DFT results

La<sub>2</sub>IrPt<sub>3</sub>Ga<sub>4</sub> in C222, Ga-site In (site 3 of 3), site fraction 1/12
functional: rMS-RPBEl
density of states within about 0.4 eV of the Fermi level: 0.563 states/eV per atom